Task: estimate the LDA result for ZrBr3Cl [#1] (remark: doubtful: it includes the strain energy of another functional's geometry).
Answer: formation energy referenced to the P2/c phases of ZrCl4 and ZrBr4 2.196 meV/atom